Q: What does r2SCAN give for HfPb₂O₆ (P3̄1m)?
A: The softest optical mode frequency at q = 0 (negative if unstable) is 41.45 cm-1, the average electronic part of the relative permittivity is 5.597 and the directionally averaged long-wavelength refractive index is 2.366.

Task: estimate the rVV10 result for Sn₂Sb₂Te₅ (P3̄m1).
Answer: softest optical mode frequency at q = 0 (negative if unstable) 26.75 cm-1